Computed values

Calculations on Al on Zn's site next to a vacancy of Zn in zinc-blende ZnS (F-43m) with DFT-r2SCAN yield a metastable acceptor ionization energy (-/0) of 0.30 eV.